First-principles data

1. CsNaMnH6 in F-43m: PBEsol (remark: doubtful) hole effective mass (harmonic mean over directions) 1.594 m_e
2. Hf₂MgO₅ in Cmcm: PBE ΔHf -3.35 eV per atom
3. Ga3P2N, sheet: PBEsol hole effective mass (harmonic mean over directions) 0.648 m_e
4. SeZn in F4̄3m, on the lattice of ZnS: GW (G0W0 from PBE) calculated direct gap Eg,dir 3.148 eV; vs experimental value: unstrained SeZn (wurtzite, P63mc): band gap = 2.8 eV (300 K, direct)